{"formula": "W₂MoGa₂", "sg": "P4/mbm", "xc": "r2SCAN", "ΔHf [eV atom⁻¹]": 0.25}